Calculated properties

DD-PBE0 on HSE06 geometries gives the (v_O + F_O) complex in monoclinic HfO₂ (charge -2, spin 1/2, on the O site with 4 Hf at a mean 2.20 Å and the O site with 3 Hf at a mean 2.08 Å, about C1 symmetry, nucleus: Hf with 6 O at 2.06 to 2.32 Å, with the most spin) (remark: hardly checked against measurements for such a metal; the orbital term is left out, and may be large; the isotropic part lacks core polarization) an isotropic ¹⁷⁷Hf hyperfine coupling a of 1.27 MHz and an axial ¹⁷⁷Hf hyperfine coupling b (A∥ = a + 2b) of 6.68 MHz.